OFR2 gives KRbCs₂H₄ in Cmmm, no. 65 a mixing energy relative to Rb₃KH₄ and Cs₃KH₄ in the Cmmm structure of 13.49 meV per atom.